First-principles data

At the DFT (PBEsol) level, Zr5N2 (11-1) in C2/c shows a surface energy of 2.08 J/m2.
At the r2SCAN meta-GGA level, the (01-1) surface of Y15Ag16InSe32 in P1 (remark: perhaps lowered by a distortion) shows a surface energy of 0.57 J/m2.
According to DFT (PBEsol), Zr4GaC2 (023) in Cmcm has a surface energy of 2.04 J/m2.
According to r2SCAN+rVV10, ordered ThMg1.5Cd0.5 (10-13) in P63/mmc has a surface energy of 1.21 J/m2.
At the r2SCAN meta-GGA level, the (110) surface of Ca3Pd4As4 in Pmmm shows a surface energy of 0.93 J/m2.
At the r2SCAN meta-GGA level, Cd4GeS6 (201) in Cc shows a surface energy of 0.44 J/m2.
According to r2SCAN meta-GGA, Lu2Fe3Al (01-15) in R-3m has a surface energy of 1.71 J/m2.
According to r2SCAN+rVV10, LiBC4N4 (100) in P-43m has a surface energy of 0.34 J/m2.
According to r2SCAN meta-GGA, MgCuZn (001) in Imma has a surface energy of 1.41 J/m2.
According to r2SCAN meta-GGA, the (111) surface of Fe2MoAl in Fm-3m has a surface energy of 2.65 J/m2.
At the r2SCAN meta-GGA level, LaAu2In3 (111) in C2/m shows a surface energy of 0.83 J/m2.
At the r2SCAN meta-GGA level, LaNi4O(AsO3)(AsO4)2 (111) in P1 (remark: may be polar) shows a surface energy of 0.72 J/m2.
At the r2SCAN meta-GGA level, the (102) surface of Mg4PdGa3 in Pmm2 shows a surface energy of 0.87 J/m2.
According to r2SCAN meta-GGA, ZnInGeAs3 (100) in Cm has a surface energy of 0.68 J/m2.
At the r2SCAN meta-GGA level, the (12-35) surface of Nb4Ru in R-3m shows a surface energy of 2.71 J/m2.
According to r2SCAN meta-GGA, the (101) surface of Bi2Au4O5 in Pnna has a surface energy of 0.43 J/m2.
At the r2SCAN meta-GGA level, HoRh4Si2 (101) in Pnma shows a surface energy of 2.00 J/m2.
According to r2SCAN meta-GGA, Rh4Be3Si (112) in I4/mmm has a surface energy of 2.61 J/m2.
At the r2SCAN meta-GGA level, the (210) surface of LaMg4Cu2 in P42/mnm shows a surface energy of 0.98 J/m2.
According to r2SCAN+rVV10, antiperovskite Sr3SnO (211) has a surface energy of 0.92 J/m2.
At the r2SCAN meta-GGA level, the (10-17) surface of AuTi5N4 in R-3m shows a surface energy of 1.68 J/m2.
At the r2SCAN meta-GGA level, Bi12CoIn3O28 (30-1) in C2 (NM calculation) shows a surface energy of 0.71 J/m2.
At the r2SCAN meta-GGA level, Sr3Mg4Ge4 (110) in Immm shows a surface energy of 0.78 J/m2.
At the r2SCAN meta-GGA level, the (10-11) surface of HfMoC2 in R3m shows a surface energy of 2.89 J/m2.
According to r2SCAN meta-GGA, Ni3Pt4Ga (112) in I4/mmm has a surface energy of 1.86 J/m2.
According to r2SCAN meta-GGA, Sc3SbS (101) in C2/c has a surface energy of 0.81 J/m2.
At the r2SCAN meta-GGA level, Hf2Ti3Ge4 (121) in Pnma shows a surface energy of 1.90 J/m2.
At the r2SCAN meta-GGA level, Ga2AlAsTe3 (20-1) in Cm (remark: may be polar) shows a surface energy of 0.47 J/m2.
At the r2SCAN meta-GGA level, Nb6RhPd (211) in Pm-3 shows a surface energy of 2.52 J/m2.
At the r2SCAN meta-GGA level, the (10-10) surface plane of breithauptite (NiSb) (NM calculation) shows a surface energy of 0.88 J/m2.
At the r2SCAN+rVV10 level, MnCd12As23 (010) in P1 shows a surface energy of 0.60 J/m2.
At the r2SCAN+rVV10 level, Zr4Zn2N (100) in Fd-3m shows a surface energy of 2.27 J/m2.